According to PBEsol, the (110) face of intermetallic Hf2Al [I4/mcm] has a surface energy σ of 2.13 J/m2.

At the r2SCAN+rVV10 level, the (4-3-11) face of intermetallic La3Pd4 [R-3] shows a surface energy σ of 1.16 J/m2.

At the r²SCAN level, the (100) face of intermetallic MnNi9Ga2 [P4/mmm] shows a surface energy σ of 2.27 J/m2.

According to r2SCAN+rVV10, the (111) face of K2Te3 (potassium telluride) [Pnma] has a surface energy σ of 0.29 J/m2.

According to r2SCAN+rVV10, the (0001) surface of Ga3Se4 [R-3m] has a surface energy σ of 0.15 J/m2.

According to r2SCAN+rVV10, the (11-23) surface of CdIn4Sb4S [R3m] has a surface energy σ of 0.60 J/m2.

At the r2SCAN+rVV10 level, the (010) face of YInSe3 (yttrium indium selenide) [Cmc2_1] shows a surface energy σ of 0.13 J/m2.

According to r²SCAN, the (221) face of cubic SrTaO3 has a surface energy σ of 1.26 J/m2.

According to r²SCAN, the (10-11) surface of CaGa2Sb2 [R-3m] has a surface energy σ of 0.65 J/m2.

According to r²SCAN, the (150) face of La2AgN (lanthanum silver nitride) [Cmcm] has a surface energy σ of 0.74 J/m2.

At the r²SCAN level, the (510) face of intermetallic Ni3Sn4 [C2/m] (ISPIN = 1) shows a surface energy σ of 1.05 J/m2.

At the r²SCAN level, the (131) face of YGe2 (yttrium germanide) [Cmmm] shows a surface energy σ of 0.72 J/m2.

At the r²SCAN level, the (10-1) face of α-Na2IrO3 shows a surface energy σ of 0.94 J/m2.

According to r²SCAN, the (211) surface of A15 V3Ge [Pm-3n] has a surface energy σ of 2.39 J/m2.

According to r²SCAN, the (213) face of intermetallic Rh2NbGa [I4/mmm] has a surface energy σ of 2.22 J/m2.

According to r²SCAN, the (010) surface of Ca2Au5Zn5 [Pmmm] has a surface energy σ of 0.97 J/m2.